Calculated properties

Within HSE12, the point defect Sb_Mo (site 3 of 3) in Cr2Mo3W3N8 (P3m1) (doped with 11.1% antimony) (remark: doubtful: the cells may be in different spin or electronic states, so their differences needn't come from the stated change) is found to have an electronic DOS in a window of about ±0.4 eV centered on the Fermi energy of 0.194 states/eV per atom, a spin polarisation near the Fermi level of -11.60 %, a total spin moment ms of the cell of 16.2 Bohr magnetons and a largest local magnetic moment (spin contribution) of 2.744 Bohr magnetons.

Within DFT (r2SCAN), B2 ZrCo (Pm-3m) (remark: not the ground state) is found to have an electronic DOS in a window of about ±0.2 eV centered on the Fermi energy of 0.549 states/eV per atom, an average vF of 5.285 10⁵ m/s, a spin polarisation near the Fermi level of 57.39 % and a largest local magnetic moment (spin contribution) of 1.480 Bohr magnetons.

Within mBEEF, ZnMg3O4 (Imm2) is found to have a computed bandgap of 3.34 eV.

Within DFT (r2SCAN), GdPtP (P-6m2) is found to have a magnetic moment per atom of 2.39 μ_B/atom.

Within TPSSh, Bi2Sr4Rb2O9F (Pmmm) (middle dopant pair) (remark: doubtful: it includes the strain energy of another functional's geometry) is found to have a defect pairing energy (negative when pairing is favourable) of 0.368 eV.

A neutral S vacancy in Pd3NiS4 (P42/m) (32-atom cell, from the pure elements) was studied in DFT-PBEsol, where its defect formation enthalpy ΔHf equals 3.11 eV.

Within DFT (r2SCAN), Bi3ScS6(010) (P21/m) (slab thickness = 7.7 Å) is found to have a computed lowest direct bandgap of 1.644 eV.

The neutral point defect v_Sn in SnAlFe6 (P4/mmm) (supercell of 32 atoms) was studied in DFT-PBEsol, where its electronic DOS in a window of about ±0.4 eV centered on the Fermi energy equals 0.870 states/eV per atom, its spin polarisation near the Fermi level equals -28.24 %, its total spin moment ms of the cell equals 50.34 Bohr magnetons and its largest local magnetic moment (spin contribution) equals 2.461 Bohr magnetons.

Within DFT (r2SCAN), the neutral point defect v_O (next to 2 Co) in TaCo2LaBa2O8 (P4/mmm) (supercell of 28 atoms) is found to have a mean outward displacement of first-shell atoms from the defect site of 0.017 Å and a displacement d_max of the most displaced host atom of 0.187 Å.

Ti3Ge(001) (Cmcm) (slab thickness = 9.1 Å) was studied in DFT (LDA), where its workfunction equals 4.39 eV.

Zr substituting for Nb in NbRuCo4 (F-43m) (1 in 4) was studied in HISS, where its electronic DOS in a window of about ±0.4 eV centered on the Fermi energy equals 0.394 states/eV per atom, its spin polarisation near the Fermi level equals -12.28 %, its total spin moment ms of the cell equals 34.54 Bohr magnetons and its largest local magnetic moment (spin contribution) equals 2.144 Bohr magnetons.

Within HSE12s, the (001) surface of NiTi (P21/m) (13.9 Å film) (remark: doubtful: it includes the strain energy of another functional's geometry) is found to have a surface formation energy of 1.94 J/m2.

Within DFT-PBEsol, the (010) surface of NaTmS2O8 (P21/m) (3.4 Å film) is found to have a largest local magnetic moment (spin contribution) of 1.730 Bohr magnetons.

Within MGGAC, the point defect Ti_Ga in Ga2Te3 (gallium(III) telluride) (I41md) (1 out of 12) is found to have a total spin moment ms of the cell of 1.027 Bohr magnetons and a largest local magnetic moment (spin contribution) of 0.964 Bohr magnetons.

Nb2B3(001) (Cmcm) (slab thickness = 4.7 Å) was studied in hybrid DFT (HSE06), where its workfunction equals 4.46 eV.

Within hybrid DFT (HSE06), a (101) film of CdO (about 10 Å thick) is found to have a computed lowest direct bandgap of 2.165 eV.

Within DFT-PBEsol, the neutral point defect Co_Nb (next to 12 Co, 3 Nb and 1 Ta) in Co8Nb3Ta (P3m1) (supercell of 36 atoms) is found to have an electronic DOS in a window of about ±0.4 eV centered on the Fermi energy of 1.402 states/eV per atom, a spin polarisation near the Fermi level of -11.63 %, a total spin moment ms of the cell of 12.53 Bohr magnetons and a largest local magnetic moment (spin contribution) of 1.075 Bohr magnetons.

The (100) surface of LaGaAl3 (I4mm) (8.5 Å film) was studied in DFT (LDA) (remark: doubtful: it includes the strain energy of another functional's geometry), where its surface formation energy equals 1.11 J/m2.

A (100)-cut slab of CuWTi (about 8 Å thick, orientation given in the ordered crystal's axes, with platinum in place of the outermost copper) was studied in HSE12s, where its electronic DOS in a window of about ±0.2 eV centered on the Fermi energy equals 0.515 states/eV per atom.

LaAu2Zn2 (I4/mmm) was studied in hybrid DFT (HSE06), where its electronic DOS in a window of about ±0.4 eV centered on the Fermi energy equals 0.460 states/eV per atom.

Within DFT (r2SCAN), the point defect As_Pd in cubic palladium diselenide (1 out of 8) is found to have a lattice parameter a of 6.287 Å, a ⟨d⟩ from the doped site to its 6 NNs of 2.760 Å and a volume change per atom of 2.428 %.

Within r²SCAN+SOC, the point defect As_Sn in Ca2SnO4 (calcium orthostannate) (Pbam) (1 out of 4) (remark: doubtful: it includes the strain energy of another functional's geometry) is found to have an energy of substitution of 3.13 eV.

Within DFT-PBEsol, ZnSc2Mg (Fm-3m) is found to have a C44 of 62.90 GPa, an isotropic Poisson ratio (VRH) of 0.254, a polycrystalline longitudinal sound velocity of 5.553 km s⁻¹, a polycrystalline transverse sound velocity of 3.188 km s⁻¹ and a θD^el of 388.5 K.

Al6Ni3PtCo2(100) (P2/m) (slab thickness = 6.1 Å) was studied in AM05 (remark: doubtful), where its electronic DOS in a window of about ±0.2 eV centered on the Fermi energy equals 0.605 states/eV per atom.